Calculated properties

Formula & Space group & System & Theory & Remark & Highest optical phonon frequency at Γ [1/cm] \\
\hline
AgCuHgSnTe4 & I-4 & at 8 GPa & GGA-PBEsol & without LO-TO splitting & 232 \\
MgCd2Hg2Te5 & R3m, No. 160 & - & r²SCAN & without LO-TO splitting & 257 \\
YAu2Si2 & I4/mmm, No. 139 & on the lattice of YCu2Si2 & r²SCAN & without LO-TO splitting & 643 \\
Zr2VB4 & Immm, No. 71 & +2.4% biaxial strain in the (001) plane, other dimensions held & PET-OMAD-S (machine-learned potential) & without LO-TO splitting & 877 \\